DFT results

At the r²SCAN+rVV10 level, triclinic C15H11NO2S6 (P-1, triclinic) shows a computed least direct gap of 1.77 eV.
At the r²SCAN level, Ti2TaRh (P4/mmm) shows a states at the Fermi level of 0.85 per eV per atom.
According to r²SCAN, monoclinic ZnIn4Ga5 (C2, monoclinic) has a permittivity at 633 nm (ε1) of -43 and a permittivity at 633 nm (ε2) of 25.
According to r²SCAN, rhombohedral Sc5Zr3N8 (R-3m, rhombohedral) has a bulk modulus of 231 GPa.